Computed values

[PBE] C, nanosheet, +2.4% uniaxial strain in its plane, at right angles to a shortest lattice vector: lowest zone-centre optic mode frequency (negative when imaginary) = 870.7 cm^-1
[PBEsol] kappa-Fe3AlC [Pm-3m]: lowest zone-centre optic mode frequency (negative when imaginary) = 170.2 cm^-1
[PBE] CdZnSe2 [Pmc21]: lowest zone-centre optic mode frequency (negative when imaginary) = 38.72 cm^-1
[PET-MAD-S 1.6 (machine-learned potential)] In3Y2N5 [Immm]: lowest zone-centre optic mode frequency (negative when imaginary) = 94.35 cm^-1
[PET-OMat-S (machine-learned potential)] SnInAu2 [P4/mmm] (remark: doubtful: it relaxed to a cell whose proportions differ from the given one's by over 8%): lowest zone-centre optic mode frequency (negative when imaginary) = 10.86 cm^-1
[PET-OMat-S (machine-learned potential)] AlMnLa2O6 [P4/mmm]: lowest zone-centre optic mode frequency (negative when imaginary) = 57.83 cm^-1
[PET-MAD-S 1.6 (machine-learned potential)] HfTi2CN2 [I4/mmm]: lowest zone-centre optic mode frequency (negative when imaginary) = 162.1 cm^-1
[PBEsol] PbSi3C4 [P3m1]: lowest zone-centre optic mode frequency (negative when imaginary) = 89.30 cm^-1
[MACE-MPA-0 (machine-learned potential)] TiMg2SiO6 [R3], +1% uniaxial strain along [0001]: lowest zone-centre optic mode frequency (negative when imaginary) = 212.8 cm^-1
[PBE] TiZr2HfSe8 [P-42m]: lowest zone-centre optic mode frequency (negative when imaginary) = -45.68 cm^-1
[Stillinger-Weber (force field)] Zn4Hg4S3Te5 [P3m1]: lowest zone-centre optic mode frequency (negative when imaginary) = 18.36 cm^-1
[AM05] Ge2Si [C2/m], +1% biaxial strain in the (001) plane: lowest zone-centre optic mode frequency (negative when imaginary) = 85.36 cm^-1
[SevenNet-0 (machine-learned potential)] Cs4HFCl2 [Cmmm]: lowest zone-centre optic mode frequency (negative when imaginary) = -128.7 cm^-1
[SevenNet-0 (machine-learned potential)] Ta2GaAl [Pmmm] (remark: doubtful: it relaxed to a cell whose proportions differ from the given one's by over 8%): lowest zone-centre optic mode frequency (negative when imaginary) = 46.85 cm^-1
[LDA] ordered Cd0.5Zn0.5O [P-4m2], +4.5% shear strain between [110] and [001]: lowest zone-centre optic mode frequency (negative when imaginary) = 96.88 cm^-1
[PBEsol] RbBr2F [P4/mmm]: lowest zone-centre optic mode frequency (negative when imaginary) = 45.04 cm^-1
[r2SCAN+rVV10] GeSSe [P3m1]: lowest zone-centre optic mode frequency (negative when imaginary) = 20.86 cm^-1
[PBEsol] wurtzite InAs [P63mc], +0.5% biaxial strain in the (11-20) plane: lowest zone-centre optic mode frequency (negative when imaginary) = 37.48 cm^-1
[PBEsol] A-La2O3, -1% biaxial strain in the (0001) plane: lowest zone-centre optic mode frequency (negative when imaginary) = 103.9 cm^-1, average ε_∞ = 4.860; vs experiment: unstrained La2O3 (P-3m1): electronic permittivity 4 (from refractive index squared)
[GFN1-xTB (tight binding)] In3Al2NP4 [R3m]: lowest zone-centre optic mode frequency (negative when imaginary) = 35.05 cm^-1
[SevenNet-0 (machine-learned potential)] Ga3InAs3Sb [Amm2]: lowest zone-centre optic mode frequency (negative when imaginary) = 49.00 cm^-1
[PBE] SnTiCa2O6 [P4/mmm]: lowest zone-centre optic mode frequency (negative when imaginary) = -171.1 cm^-1
[MACE-MPA-0+D3(BJ) (machine-learned potential)] tetragonal BiOCl [P4/nmm], +3% uniaxial strain along [110]: lowest zone-centre optic mode frequency (negative when imaginary) = 63.39 cm^-1
[PET-MAD-S 1.6 (machine-learned potential)] Ti2NbSi2Ge [P2/m]: lowest zone-centre optic mode frequency (negative when imaginary) = 22.37 cm^-1
[r2SCAN] tetragonal ZrO2 (remark: doubtful: two programs disagree under PBEsol): lowest zone-centre optic mode frequency (negative when imaginary) = 102.1 cm^-1
[SevenNet-l3i5 (machine-learned potential)] ordered Sc0.25Ga0.75N [Pm-3m], +1.5% biaxial strain in the (110) plane, other dimensions held: lowest zone-centre optic mode frequency (negative when imaginary) = -137.4 cm^-1
[PBE+D3(BJ)] SnAl2ZnO6 [P-3m1]: lowest zone-centre optic mode frequency (negative when imaginary) = 53.48 cm^-1
[PBEsol] marcasite-type RuAs2, at 8 GPa: lowest zone-centre optic mode frequency (negative when imaginary) = 131.7 cm^-1
[GFN1-xTB (tight binding)] CuPt-ordered In0.5Ga0.5P [R3m]: lowest zone-centre optic mode frequency (negative when imaginary) = 53.91 cm^-1
[SevenNet-l3i5 (machine-learned potential)] PdNiZnAg [Cm]: lowest zone-centre optic mode frequency (negative when imaginary) = 85.38 cm^-1
[PBEsol] wurtzite MgO, +3% biaxial strain in the (11-20) plane, other dimensions held: lowest zone-centre optic mode frequency (negative when imaginary) = 183.2 cm^-1
[rigid-ion Morse (force field)] rutile GeO2: lowest zone-centre optic mode frequency (negative when imaginary) = 217.9 cm^-1